Calculated properties

## BiSbSe<sub>2</sub>Te, two-dimensional (2D) nanosheet, uniaxially strained by +4% along a shortest lattice vector, transverse dimensions unchanged
WC results
calculated E<sub>g</sub> (direct): 0.999 eV

## Cu<sub>2</sub>CoMnO<sub>4</sub> (No. 119)
PW91 results
enthalpy of formation: -0.86 eV per atom

## SrTi<sub>2</sub>SnO<sub>6</sub> (No. 123), pressurized to 1.5 GPa
r2SCAN meta-GGA results
a-axis length: 3.906 Å
cell parameter along the c axis: 7.819 Å
theoretical density: 5.541 g/cm³
mean NN distance: 2.113 Å
shortest bond length from Sn to its first coordination sphere: 2.762 Å
longest Sn bond length in the first coordination shell: 2.780 Å

## Ga<sub>4</sub>PAs<sub>2</sub>Sb (No. 25)
r2SCAN meta-GGA results
remark: doubtful
direction-averaged hole mass m<sub>h</sub> (harmonic mean): 0.126 m_0